Simulation summary

InGaSeTe [P6_3mc] was studied in r2SCAN+rVV10 (remark: doubtful), where its mean electron effective mass equals 0.12 m_e.
Hf substituting for Ag in delafossite AgInO2 [R-3m] (1 in 7) was studied in r2SCAN+rVV10 (remark: doubtful: the run may have ended in a false, metastable or unconverged electronic or spin state), where its net spin moment of the cell equals 0.494 μB.